{"formula": "Hf3Ni3Sb4", "sg": "I-43d, cubic", "xc": "r2SCAN+rVV10", "formation energy per atom [eV atom⁻¹]": -0.6}